Simulation summary

[r²SCAN+rVV10] AlN(10-10) surface without adsorbates, reaction N2H4(g) → N2H3* + H* (dissociative adsorption; N2H3 goes to the Al atom and H to the N atom) at two bonded surface atoms (bare Al and bare N), 1.23 nm² supercell: new N-Al bond length in the product = 1.88 Å, new H-N bond length in the product = 1.02 Å